compound, space group, method, result
Rb2CrSe2, "Ibam, no. 72", r2SCAN meta-GGA, density 3.81 g/cm³; energy above competing phases 18 meV/atom; cohesive energy 3.08 eV/atom
PtTl2, "I4/mcm, no. 140", DFT (PBE), density 14.28 g/cm³; energy above competing phases 13 meV/atom; cohesive energy 3.24 eV/atom; states at Fermi level 0.38 per eV per atom